- Y2BiO2 in I4/mmm, F substituting for O, under -0.75% of biaxial strain in the (001) plane (on the ordered crystal's own axes), 1 in 10: PBEsol ΔE_sub 0.07 eV
- orthorhombic ordered InP₀.₂₅As₀.₇₅ in Pmm2, S-for-As substitution (site 1 of 2), 1 out of 12: revPBE (remark: doubtful: it includes the strain energy of another functional's geometry) ΔE_sub -0.05 eV
- Ti2CN in P4/mmm, P substituting for C, 1 in 8: PBEsol ΔE_sub 1.83 eV
- monoclinic ordered PtNiSi₀.₅Ge₁.₅ in Pm, Pb-for-Pt substitution (next to 5 Ge, 4 Ni and 1 Si), 1 out of 8: PBEsol ΔE_sub 4.27 eV
- rhombohedral ordered Sn₀.₅Ge₂.₅N₄ in R3̄m, O-for-N substitution (next to 4 Ge), 1 out of 16: LDA ΔE_sub -1.54 eV
- NbW2ReS8 in Pmm2, Mo substituting for W (site 2 of 2), 1 in 4: PET-OMAD-S (machine-learned potential) (remark: doubtful: it includes the strain energy of another functional's geometry) ΔE_sub -0.20 eV
- trigonal In₂GaP₂As in P3m1, Hg-for-In substitution (site 4 of 4), 1 out of 12: PET-OMat-S (machine-learned potential) ΔE_sub 1.26 eV
- monoclinic ordered Sb₂Se₁.₅Te₁.₅ in Pm, Br-for-Te substitution (site 1 of 3), 1 out of 12: r2SCAN+D3(BJ) (remark: doubtful: it includes the strain energy of another functional's geometry) ΔE_sub -0.47 eV
- quartz (silicon(IV) oxide) in P3₂21, B-for-Si substitution, 1 out of 9: PET-OMat-S (machine-learned potential) ΔE_sub 4.05 eV
- rock-salt tin monophosphide, Bi-for-Sn substitution, 1 out of 16: r2SCAN+D3(BJ)-ATM+SOC (remark: doubtful: it includes the strain energy of another functional's geometry) ΔE_sub 0.54 eV
- Mg2Zn5O7 in R3m, Cu substituting for Zn (site 5 of 5), 1 in 15: r2SCAN ΔE_sub 2.58 eV
- tetragonal Al₂GaN₃ in I4/mmm, C-for-N substitution (next to 2 Al and 4 Ga), 1 out of 15: LDA (remark: doubtful: it includes the strain energy of another functional's geometry) ΔE_sub 4.42 eV
- triclinic ordered MoS₁.₅Se₀.₅ in P1̄, W-for-Mo substitution (next to 4 S and 2 Se), 1 out of 8: MS2 (remark: doubtful: it includes the strain energy of another functional's geometry) ΔE_sub 0.23 eV
- Sn2Si3C4Ge in P3m1, N substituting for C (next to 3 Si and 1 Sn), 1 in 16: MACE-MPA-0 (machine-learned potential) ΔE_sub -0.43 eV
- trigonal SnSi₅C₆ in P3m1, P-for-Si substitution (site 1 of 5), 1 out of 15: PBEsol (remark: doubtful: it includes the strain energy of another functional's geometry) ΔE_sub 1.68 eV
- rutile hafnium dioxide, C-for-O substitution, 1 out of 16: r2SCAN (remark: doubtful: it includes the strain energy of another functional's geometry) ΔE_sub 9.49 eV
- trigonal LiPdGaCl₆ in P3̄1c, Ge-for-Ga substitution, 1 out of 4: vdW-DF (remark: doubtful: it includes the strain energy of another functional's geometry) ΔE_sub 1.05 eV
- In2SeS, Cl substituting for Se in a sheet, 1 in 9: PBE ΔE_sub 0.43 eV
- HfZr in P-6m2, Y substituting for Zr, 1 in 18: PBE ΔE_sub 0.36 eV
- hexagonal ordered Si₀.₅Ge₀.₂₅Sn₀.₂₅ in P6̄m2, Bi-for-Sn substitution, 1 out of 8: LDA (remark: doubtful: it includes the strain energy of another functional's geometry) ΔE_sub 0.91 eV
- CdZn2S3 in R3, Cl substituting for S (site 4 of 4), 1 in 12: PET-OMat-S (machine-learned potential) ΔE_sub 0.60 eV
- trigonal InSc₅N₅Sb in P3m1, Mg-for-Sc substitution (site 5 of 5), 1 out of 15: MACE-MPA-0 (machine-learned potential) (remark: doubtful: it relaxed to a cell whose proportions differ from the given one's by over 8%) ΔE_sub 2.42 eV
- tetragonal ZrNbO₄ in P4̄m2, Y-for-Zr substitution, 1 out of 4: PBE ΔE_sub -1.49 eV
- BaTiO3 in Pm-3m, Sn substituting for Ti, 1 in 8: PW91 (remark: doubtful: it includes the strain energy of another functional's geometry) ΔE_sub 5.42 eV